Simulation summary

crystal  case  method  remark  result
the reaction COH* → OH* + C* on Ru(0001)  -  r²SCAN+rVV10//rev-vdW-DF2  not checked against measurements  reaction energy relative to isolated adsorbed species, without coadsorbate interactions -0.45 eV
bare Mo(110) surface  reaction MoO2Cl2 → MoO2Cl* + Cl* at a full inhibitor layer of aniline (bound by aniline → C6H6N* + ½ H2; 2.6 per nm²), 1.54 nm² periodic slab model  optB88-vdW//r²SCAN+rVV10  not checked against measurements  adsorbed-product state energy with respect to the isolated reactants -0.65 eV